Computed values

CuGaSn in F4̄3m, #216; DFT (PBEsol); phonon-limited resistivity at 300 K 8.8 μΩ cm
Zr₂AgAl in Pmmm, #47; DFT (PBEsol); phonon-limited resistivity at 300 K 26.6 μΩ cm
ZrTiPd₂Cu₂Al₂ in P4̄m2, #115; DFT (r2SCAN); phonon-limited resistivity at 300 K 45.7 μΩ cm
NbMoAl in Imma, #74; DFT (r2SCAN); phonon-limited resistivity at 300 K 50.4 μΩ cm
CaYCuSi in F4̄3m, #216; DFT (PBEsol); phonon-limited resistivity at 300 K 28.2 μΩ cm
Li₂PtSn in F4̄3m, #216; DFT (r2SCAN) (remark: doubtful: two programs disagree under PBEsol); phonon-limited resistivity at 300 K 9.1 μΩ cm
La₂N in P4/mmm, #123; DFT (r2SCAN); phonon-limited resistivity at 300 K 56.4 μΩ cm
VIr₇ in Fm3̄m, #225; DFT (PBEsol); phonon-limited resistivity at 300 K 8.3 μΩ cm
Mg₂ScPd in F4̄3m, #216; DFT (PBEsol); phonon-limited resistivity at 300 K 26.8 μΩ cm
TiNbPt₆ in P4/mmm, #123, on the lattice of TiNbRu6; DFT (r2SCAN); phonon-limited resistivity at 300 K 36.2 μΩ cm
CaCuO2 in P4/mmm, +0.8% biaxial strain in the (110) plane; DFT (r2SCAN); phonon-limited resistivity at 300 K 6.8 μΩ cm
Zr2N in P-31m, on the lattice of Zr2O; DFT (r2SCAN); phonon-limited resistivity at 300 K 122.0 μΩ cm